Calculated properties

## MgBe3(CO3)4 in C2
G0W0 from r2SCAN results
calculated band gap by G0W0: 9.89 eV

## SnSiO2F4 in Cmme
G0W0 from r2SCAN results
calculated band gap by G0W0: 7.87 eV

## Ba3AlO3NHF in P212121
G0W0 from r2SCAN results
calculated band gap by G0W0: 5.79 eV

## ordered Ba0.5Sr0.5Te in R-3m
G0W0 from r2SCAN results
calculated band gap by G0W0: 3.08 eV

## Y3ScO6 in R-3
G0W0 from r2SCAN results
calculated band gap by G0W0: 6.81 eV

## Pt2Br3F5 in P2/c
G0W0 from r2SCAN results
calculated band gap by G0W0: 2.83 eV

## Cs2Rb2BaSrTh2O8 in P2
G0W0 from r2SCAN results
calculated band gap by G0W0: 5.28 eV

## Li3SbTe3 in Pna21
G0W0 from r2SCAN results
calculated band gap by G0W0: 2.56 eV